At the r²SCAN+rVV10 level, Sr₄NTe₂ in I4/mmm shows a volume-specific absorption cross-section σ_abs/V of a small sphere in H₂O (400–700 nm) of 5.2 μm²/μm³ and a volume-specific absorption cross-section σ_abs/V of a small sphere in H₂O (700–1350 nm) of 22 μm²/μm³.
At the r²SCAN level, ScTaIr₆ in P4/mmm shows a volume-specific absorption cross-section σ_abs/V of a small sphere in H₂O (400–700 nm) of 8.4 μm²/μm³ and a volume-specific absorption cross-section σ_abs/V of a small sphere in H₂O (700–1350 nm) of 5.0 μm²/μm³.
At the r²SCAN level, NbNiIrAl in I4̄m2 shows a volume-specific absorption cross-section σ_abs/V of a small sphere in H₂O (400–700 nm) of 9.8 μm²/μm³ and a volume-specific absorption cross-section σ_abs/V of a small sphere in H₂O (700–1350 nm) of 2.4 μm²/μm³.
According to r²SCAN, B2 ZrCo has a volume-specific absorption cross-section σ_abs/V of a small sphere in H₂O (400–700 nm) of 11 μm²/μm³ and a volume-specific absorption cross-section σ_abs/V of a small sphere in H₂O (700–1350 nm) of 7.4 μm²/μm³.